Simulation summary

According to r²SCAN+U, KTaVO₅ [C2/c] has a ΔE to next VB (same spin) of 0.00 eV. At the r²SCAN+U level, Sr₂FePdO₆ [R-3] shows a Pd atomic magnetic moment μ(Pd) of 0.25 μ_B. At the HSE level, Y₅ScSe₆ [C2/m] shows a calculated band-gap energy of 0.0 eV. At the r²SCAN level, Ca2MgNpO6 [P21/c] shows a total magnetic moment per atom of 0.1 μB per atom. At the r²SCAN+rVV10 level, NaPbInTe₃ [P2₁/m] shows an average Bader volume per Na atom of 11.0 Å³, an average Bader volume per Pb atom of 28.0 Å³, an average Bader volume per In atom of 23.7 Å³ and an average Bader volume per Te atom of 49.2 Å³. According to r²SCAN+rVV10, MgAl2TeSe3 [P1] has a modulus of rigidity of 19.9 GPa, a Young modulus of 50.9 GPa, a negative ratio of transverse to axial strain of 0.28, a density of 3.90 g/cc, a bulk modulus under hydrostatic loading of 37.6 GPa and an A^U of 1.4. According to r²SCAN, MnOF [Imma] has an average spin moment per Mn atom including induced moments of 3.93 μ_B. According to r²SCAN, CaCu₂AlSi [Imm2] has an elastic stiffness constant C44 of 47.1 GPa, an elastic stiffness constant C55 of 52.7 GPa and an elastic stiffness constant C66 of 37.8 GPa. According to GW (G₀W₀@r²SCAN), Cu₂CdSiSeS₃ [Cm] has a Z factor at the valence band edge of 0.72 and a CBM quasiparticle weight Z of 0.80. According to r²SCAN, KTlGe₂O₆ [C2/c] has an average Bader volume per K atom of 17.3 Å³, an average Bader volume per Tl atom of 15.4 Å³, an average Bader volume per Ge atom of 7.9 Å³ and an average Bader volume per O atom of 15.2 Å³. At the r²SCAN+rVV10 shifted to the HSE06 gap level, C₁₅H₁₆INO [P-1] shows a calculated absorption onset energy minus bandgap of 0.07 eV, an absorption threshold for vertical transitions at α = 10 μm⁻¹ of 2.57 eV, an α at 589 nm (direct transitions only) of 0.00 per μm and an ideal PCE at 0.5 μm absorber thickness (direct transitions only) of 12.2 %. According to r²SCAN+rVV10, C20H8F12N2O8Ru2 [P-1] has a B/G of 2.30, a longitudinal speed of sound of 3.06 km s⁻¹, a S-wave velocity VS of 1.60 km s⁻¹, an average acoustic velocity of 1.79 km s⁻¹, a characteristic Debye temperature Θ of 236 K and a minimum phonon thermal conductivity of 0.68 W/m·K.